- C12H11N3O (P21): r2SCAN+rVV10 nitrogen 2p occupation number per atom 3.2, normalized first moment of the occupied N 2p projected density of states about the VBM -5.50 eV
- C8H13ClN4O3 (C2): r2SCAN+rVV10 shear modulus 10.9 GPa, Young modulus 28.4 GPa, Poisson's ratio ν 0.30, density 1.60 g/cc, bulk modulus 18.0 GPa, universal elastic anisotropy index 2.6
- TaV3Mn4 (Pmmm): r2SCAN average net Bader charge per Ta atom 0.45 e, average net Bader charge per V atom 0.64 e, average net Bader charge per Mn atom -0.59 e
- Sr2AgAu3Ge4 (P-4m2): r2SCAN silver 4d occupation number per atom 9.8, normalized first moment of the occupied Ag 4d projected density of states about E_F -5.03 eV, gold 5d occupation number per atom 9.6, normalized first moment of the occupied Au 5d projected density of states about E_F -5.13 eV, germanium 4s occupation number per atom 1.7, normalized first moment of the occupied Ge 4s projected density of states about E_F -8.39 eV
- BaAt2O7H2 (C2/c): r2SCAN electric field gradient V_zz at H 3.47 ×10²¹ V/m², EFG asymmetry parameter η at the H site 0.10, unsigned quadrupole coupling constant (QCC) of H 0.240 MHz, position of the highest-frequency peak in the hydrogen NQR spectrum 0.186 MHz
- YBi2O4Te (P4/mmm): r2SCAN unscreened intraband plasma energy 3.15 eV, minimum Drude plasma frequency over polarization directions 0.30 eV, energy of the lowest-lying plasmon 12.55 eV, fraction of incident sunlight absorbed by an opaque specimen 69 %, daylight transmission at 10 nm thickness 88 %, hyperbolic spectral bandwidth Δ(ħω) 0.87 eV
- Pd8SbTe2 (C2/m): r2SCAN tellurium 5s occupation number per atom 1.7, normalized first moment of the occupied Te 5s projected density of states about E_F -12.50 eV, tellurium 5p occupation number per atom 4.0, normalized first moment of the occupied Te 5p projected density of states about E_F -4.88 eV
- Zr2V2Co15 (R-3m): r2SCAN with spin–orbit coupling MAE per unit volume 0.96 MJ/m³, anisotropy energy E_ani 0.093 meV per magnetic atom, μ₀H_a 2.3 T, magnetic hardness parameter κ 1.03, theoretical limit of the magnetic energy product (BH)_max 229 kJ/m³, spin part of the magnetisation 1.07 T
- Co2Pd3 (R-3m): r2SCAN electric field gradient V_zz at Co -2.92 ×10²¹ V/m², EFG asymmetry parameter η at the Co site 0.00, unsigned quadrupole coupling constant (QCC) of Co 29.7 MHz, position of the highest-frequency peak in the cobalt NQR spectrum 6.36 MHz
- La5Ag (P4/mmm): r2SCAN ρλ figure of merit along the worst transport axis 28.2 ×10⁻¹⁶ Ω m²
- Hf2GeP (P63/mmc): r2SCAN volume 19.1 A^3/atom
- TaNbO2N2 (C2/m): r2SCAN shifted to the HSE06 gap direct absorption onset at α = 1 μm⁻¹ 3.21 eV, computed absorption threshold measured from the band-gap energy 0.16 eV, direct absorption onset at α = 10 μm⁻¹ 3.33 eV, absorption coefficient at 589 nm from direct transitions 0.00 per μm, η_max of an ideal 0.5 μm thick solar cell (direct transitions only) 2.8 %